First-principles data

PtHgIn (No. 131), gold replacing platinum, 25% Au doping
functional: DFT (PBEsol)
remark: doubtful: the k-mesh, or the interpolation on it, may be too coarse
near-Fermi-level density of states (DOS, window half-width ≈ 0.4 eV): 0.387 states/eV per atom